DFT results

orthorhombic AuCuO6Pt2 (space group Cmmm)
functional: r²SCAN+U
volume: 11.9 Å^3/atom

monoclinic Al2Cd2Te5 (space group C2)
functional: r²SCAN+rVV10
theoretical energy gap: 1.99 eV